DFT results

| Compound | Symmetry | System | Functional | Remark | Result |
|---|---|---|---|---|---|
| TiN | Fm-3m | Nb on Ti's site at the top of the slip by 1/2[1-10] on (110) | r2SCAN meta-GGA | - | Bader charge of Nb at the site nearest the fault plane 1.74 e; nearest-neighbor distance of Nb on the site nearest the fault plane 2.035 Å; niobium Bader net charge away from the fault (bulk-like site) 1.90 e; shortest interatomic distance to Nb at a site far from the fault 2.162 Å; relaxation volume far from the fault 2.8 Å³ |
| fragmentation of a free ScS molecule into atomic scandium and the S⁻ anion upon electron capture | - | - | PBE0-D3(BJ)//ωB97X-D3(BJ) | not checked against measurements | E_th (thermochemical, 0 K) 2.92 eV |
| β-Ga2O3 | - | Cu in an interstitial position (Cu(i)), defect charge +1, concentration 1e20 cm⁻³, carrier-phonon scattering not included | HSE06 (partly with r²SCAN force constants) + T-matrix and Boltzmann transport | the same calculation in r2SCAN missed its lab check on dopants that give free carriers; the defect's scattering is probably a little low | ⟨τ_ph-def⁻¹⟩ at 1.5 THz (IFC perturbation only) 1.5 ns⁻¹; ⟨τ_ph-def⁻¹⟩ at 2 THz (IFC perturbation only) 5.8 ns⁻¹; ⟨τ_ph-def⁻¹⟩ at 3 THz (IFC perturbation only) 66 ns⁻¹; ⟨τ_ph-def⁻¹⟩ at 4 THz (IFC perturbation only) 73 ns⁻¹; ⟨τ_ph-def⁻¹⟩ at 6 THz (IFC perturbation only) 84 ns⁻¹ |
| monoclinic (P21/c) HfO2 with Al on 12.5% of the cation sites, Ce on 6.25% of the cation sites and compensating vacancies on 3.12% of the O sites | - | stress-free, one quasi-random Hf26Al4Ce2O62 cell | r²SCAN+rVV10 | - | effective coordination of Al atoms 5.1; average bond length of Al 1.893 Å; effective coordination of Hf atoms 6.5; average bond length of Hf 2.113 Å; effective coordination of Ce atoms 6.3; average bond length of Ce 2.268 Å |
| one In atom on free-standing pristine graphene | - | - | HSE06+rVV10 on r²SCAN+rVV10 geometries | the same calculation in r2SCAN+rVV10 missed its lab check; may not be converged | binding energy at the most stable site, relative to the free atom (positive = bound) 0.94 eV; E_TS (through-sheet penetration, free atom = 0) 11.35 eV |
| amorphous InGaZnO4 of low density (5.24 g/cm³) | - | Zn atom (neighbours O at 1.94 and 2.00 Å; H at 1.55 Å; nearest metal In at 2.93 Å; 1.55 Å from the defect) at an O vacancy holding one H (charge 0; as H on metal; the missing O was bonded to 1 In, 1 Ga and 1 Zn; nearest metals Zn at 2.1 Å, Ga at 2.2 Å, In at 2.3 Å, Zn at 2.8 Å and In at 3.0 Å) | r2SCAN meta-GGA | not checked against measurements; a learned potential made the glass; the isotropic part lacks core polarization; this form is never the stable one in HSE06 | A_iso(⁶⁷Zn) -11.3 MHz; principal ⁶⁷Zn hyperfine coupling constant of smallest magnitude -7.8 MHz; principal value of A(⁶⁷Zn) with the second-largest magnitude -12.1 MHz; ⁶⁷Zn hyperfine principal value (largest in magnitude) -13.9 MHz |
| Ru(0001) slab with an ordered (2×2) overlayer of O adatoms in threefold hcp positions (¼ monolayer) | - | surface Ru atom (bonded to 9 Ru, and to Cl of the adsorbate; 1.2 Å below the adsorbate-free surface's top heavy atom) beside intact adsorbed HCl, 0.99 nm⁻² coverage | r²SCAN on r²SCAN+rVV10 geometries | at best metastable, as a reacted form is lower | Bader effective charge of ruthenium in the ground state 0.07 e; Bader charge on Ru in the core-hole state, including the charge of the hole -0.22 e |
| AlCl3(ads) on clean Ag(111) | - | intact molecule, surface coverage 0.87 nm^-2 | r²SCAN+rVV10 | this method missed its lab check | E_ad referenced to 0.5 Al2Cl6 -0.65 eV |
| gas-phase dissociation GaCl(OEt) → GaCl + OEt | - | - | B2GP-PLYP-D3(BJ)//ωB97X-D3(BJ) | not checked against measurements; a structure keeps a stray imaginary mode | bond dissociation energy (BDE) at 0 K 1.54 eV |
| single gallium atom substituted into the tungsten lattice 4.4 Å beneath the (110) face | - | - | r²SCAN+rVV10 on rescaled rev-vdW-DF2 geometries | the same calculation in rev-vdW-DF2 missed its lab check on pure metals | substitutional impurity formation energy (μ_Ga set by gaseous GaH3 minus 3/2 H2, μ_W by bulk solid W) -0.82 eV |
| Rh(acac)(CO)2* dissociation on Rh(111) (forming Rh(CO)2* + acac*) | - | acac: acetylacetonate | RPBE//rev-vdW-DF2 | the barrier may be too low, as DFT didn't follow the whole path; DFT didn't follow the whole path | activation barrier relative to the adsorbed reactant 0.90 eV; TS energy vs. gas-phase reactant 0.23 eV |
| Y_Al at the 180° domain wall parallel to (21-30) in hexagonal wurtzite AlN | - | IDB*-type boundary kinked every 2½ cells, advancing by displacement of its kinks, defect in the 0 charge state, 82 Å² of wall per defect | LDA on r²SCAN+rVV10 geometries | not checked against measurements | ΔE‡ of the domain-wall step through the defect, easier direction 0.748 eV; energy barrier for the domain wall to step through the defect in the harder direction 0.779 eV; ΔE_barrier for the DW to pass the defect, overall, easier direction 1.128 eV; maximum cumulative energy rise as the domain wall passes the defect, harder direction 1.161 eV; energy barrier for moving the defect-free domain wall over the same wall area 0.976 eV |
| clean Si(100)-p(2×2) surface with asymmetric dimers | - | surface Si atom (bonded to 3 Si, and to O of the adsorbate; 0.5 Å below the adsorbate-free surface's top heavy atom) beside intact adsorbed EtOH, 0.85 nm⁻² coverage | HSE06 ΔSCF on r²SCAN+rVV10 geometries | - | BE(Si 2p3/2) relative to E_vac of the surface prior to adsorption (single-line experimental calibration) 105.29 eV; E_B(Si 2p3/2) − E_B(substrate Si 2p3/2) 1.00 eV |
| polar orthorhombic HfO2 (space group Pca2_1) with 6.25% of the cations replaced by Sc and 3.12% of the anions replaced by F | - | relaxed lattice parameters and positions (zero stress), one Hf30Sc2O62F2 SQS, no configurational averaging | HSE06 hybrid DFT | not checked against measurements | tr(ε_∞)/3 4.35 |
| Si0.5Ge0.5(100)-(2×1), with one H on each dimer atom | - | etch step (*Si)Si(OH)3 + H2O(g) + H2O(g) → *SiH + H2O(g) + Si(OH)4(g) (H2O breaking the last Si-Si back bond, with a second H2O as the proton's relay; once the site has reacted with 2 H2O), at the Si that starts bonded to O at 1.63, O at 1.64, O at 1.65 and Si at 2.36 Å, whose 2.36 Å bond breaks, 1.22 nm² cell | r²SCAN+rVV10 | its k-points omit Γ, so the gap may be too wide; may include the relief of strain in an etched pit; one random arrangement of the alloy | highest occupied energy level of the slab relative to vacuum after the reaction step and removal of any gaseous product -5.07 eV; slab LUMO energy vs. vacuum after reaction, with any gas-phase product removed -3.24 eV |
| ionizing collision of an electron with a free OF molecule yielding O + F⁺ + 2e | - | - | r²SCAN-D4//ωB97X-D3(BJ) | not checked against measurements | E_th (thermochemical, 0 K) 19.97 eV |
| native oxide of Co metal (wurtzite CoO(0001) model, 5.7 bridging OH groups per nm²) | - | reaction O-H* + Mo(NMe2)4 → O-Mo(NMe2)3* + HNMe2 (Mo(NMe2)4 = tetrakis(dimethylamido)molybdenum), 1.40 nm² supercell | HSE06-D3(BJ)//r²SCAN+rVV10 | r2SCAN+rVV10 missed its lab check on barriers; a spin crossing wasn't calculated; an electron probably moves on adsorption; includes a rearrangement of the surface | surface reaction barrier starting from the adsorbed state -0.07 eV |
| Mn adatom on single-layer 1T-HfS2 | - | - | rev-vdW-DF2 | the same calculation in r2SCAN+rVV10 missed its lab check on metal adatoms | adsorption energy relative to the free atom (negative = bound) -2.672 eV |
| gas-phase dissociative electron attachment e⁻ + Si(vinyl)Cl3 → SiCl3 + C2H3⁻ | - | - | CCSD(T)//ωB97X-D3(BJ) | not checked against measurements | E_th (thermochemical, 0 K) 3.66 eV |
| acetylacetone (enol) adsorbed on amorphous Si3N4 with 4.3 NH2 and 4.3 NH per nm² | - | intact molecule, surface coverage 0.86 nm^-2 | RPA@PBEsol//r²SCAN+rVV10 | not checked against measurements; one small patch, and a learned potential made the glass; the surface is metastable, as it has a lower form | adsorption energy E_ads (negative = exothermic) -0.52 eV |
| the gas-phase dissociation AlCl2(SH)⁻ → AlCl2 + SH⁻ | - | - | ωB97M-V//ωB97X-D3(BJ) | not checked against measurements | energy change on dissociation at 0 K 2.80 eV |
| O interstitial in amorphous In-Ga-Zn-O (In:Ga:Zn = 3:1:2) | - | mean across sites | r2SCAN meta-GGA | a learned potential made the glass; not checked against measurements, and a related check on crystals missed | (2−/0) CTL above the VBM 0.53 eV |
| Al3Sc | Pm-3m | free-standing 1.73 nm diameter [100] nanowire, 56 atoms per repeat, as Al42Sc14 | PBEsol on rescaled r²SCAN geometries | not checked against measurements | formation energy per atom relative to the parent bulk crystal at 0 K 0.417 eV atom⁻¹; effective surface energy γ_eff at 0 K (excess energy per nominal area) 1.70 J m⁻² |
| aqueous cleavage of the Ga-N bond of Ga(OH)2(H2O)-NHGa(OH)2(H2O) (a cluster model of GaN) by oxalic acid | - | 1 M etchant, 3 more waters treated explicitly, bond from the metal to the incoming group forms first | LC-ωPBE-D3(BJ)/SMD//B3LYP-D4 | this method missed its lab check; no saddle was found, so a constrained structure stands in for it; includes the metal's uptake of water; the metal may hold too few waters; forms with a further bridge, which can be much lower, were left out | G(TS3, Ga-N breaking) − ΣG(isolated reactants) at 25 °C 5.9 kJ mol⁻¹ |
| Bi⁻ formation from gaseous Bi(SiH3) by electron attachment with loss of neutral SiH3 | - | - | B2GP-PLYP-D3(BJ)//ωB97X-D3(BJ) | not checked against measurements | E_th (thermochemical, 0 K) 0.97 eV |
| a free-standing (001) film of 2 cation layers cut from tetragonal (P42/nmc) ZrO2 | - | indexed on a 3.6 × 3.6 × 5.2 Å cell, bare | r²SCAN+rVV10 | not checked against measurements | surface energy γ (mean of both faces) 1.53 J m⁻²; excess energy over the monoclinic bulk crystal (space group P21/c) 1291.8 meV per cation; relative energy of the parent bulk polymorph, referenced to bulk monoclinic P21/c 60.9 meV per cation; absolute difference in E_vac between the top and bottom surfaces 0.00 eV |
| monolayer BN on a polar monolayer of α-In2Se3-type In2Te3 | - | √3×√3 on 1×1 cells, rotated by 30°, the polar layer strained to fit, the polar layer's dipole towards BN, which lies on its fourfold side | rev-vdW-DF2 | not checked against measurements | VB offset (positive when the BN edge lies above the polar layer's) -1.456 eV; valence-band maximum (VBM) energy of BN aligned to the vacuum beneath the polar layer -7.085 eV; energy of the BN conduction band minimum minus that of the polar layer 2.607 eV; conduction band minimum of BN relative to the vacuum level below the polar layer -2.412 eV |
| a-Si:H (10% H, H12Si108 cell) | - | reaction Si-H + H2 → Si-H + H2 of one molecule with one Si-H bond, at one 1.5 Å bond picked for a low transition state, with the attacked Si bonded to 1 H and 3 Si, and the leaving H to 1 Si | r²SCAN+rVV10 | this method missed its lab check on reaction energies; a learned potential made the glass; some cells of the glass have a lower form; an exchange, so it measures only a rearrangement of the glass | reaction energy (relative to the gas-phase molecule and pristine glass, by-product in the gas phase, negative if exothermic) 0.00 eV |
| Si2N2O glass | - | one H2 molecule, most stable location in one simulation box, center-to-nearest-atom distance in undisturbed glass: 3.18 Å, shortest contact: H···O 2.82 Å | rev-vdW-DF2 on r²SCAN+rVV10 geometries | not checked against measurements; a learned potential made the glass | E_sol (vs. free gas, < 0 if bound) -0.20 eV |
| aqueous conversion of [Ga(C2H8N2)(H2O)4]³⁺ (octahedral, singlet, ligand bound by 2 amine N) to [Ga(C2H9N2)(OH)(H2O)4]³⁺ (octahedral, singlet, ligand bound by 1 amine N, protonated at amine N) | - | balanced by liquid water; ligand, in any protonation state: ethylenediamine | ωB97M-V/SMD//B3LYP-D4 with 12 explicit outer waters and a learned potential's vibrations | not checked against measurements; unsure by about 10 kJ/mol | ΔG⦵ at 25 °C 22.0 kJ mol⁻¹ |
| wurtzite-type ZnO(10-10), clean surface | - | reaction ZnCl2(PEt3)2* + 2 H* (on O) → Zn vacancy holding 2 H + ZnCl2(PEt3)2(g) at a top Zn atom (originally bonded to 3 O), 1.34 nm² surface cell | ωB97M-V//r²SCAN+rVV10 | not checked against measurements | desorption energy (E_des) of the etch product 3.80 eV |
| rhombohedral BaTiO3 | - | Cu substituting for Ti (Cu(Ti)) | HSE06 hybrid DFT | less sure for a partly filled d or f shell; the host's gap is unsure; this method missed its lab check | (2−/1−) CTL above the VBM 1.01 eV; (2−/1−) CTL below the CBM 3.28 eV; (3−/2−) CTL above the VBM 3.11 eV; (3−/2−) CTL below the CBM 1.18 eV |